Simulation summary

Crystal; Space group; Case; Method; Result
GaO3Sc; C2/c; -; DFT-HSE06; "a-axis length 9.751 Å; lattice parameter b 9.097 Å; c-axis length 5.386 Å; crystal density 4.595 g/cm³; average distance from each atom to its closest neighbor 1.884 Å; β (conventional cell) 100.1 deg"
B4Ta3; Immm; Re_Ta defect (7-fold site), 1 in 15; DFT-r2SCAN; "a-axis length 3.126 Å; lattice parameter b 3.270 Å; c-axis length 14.00 Å; avg. dopant–NN distance (7 neighbors) 2.376 Å; per-atom volume change ΔV/V_0 -0.781 %"